Computed values

DFT-HSE06 run on trigonal magnesium tin sulfide (MgSnS2) in P3m1, No. 156 finished: calculated VBM–CBM gap = 2.16 eV
MACE-MPA-0 (machine-learned potential) run on tetragonal ZrNi2Cu intermetallic in I4/mmm, No. 139 finished: V/N = 13.8 Å³/atom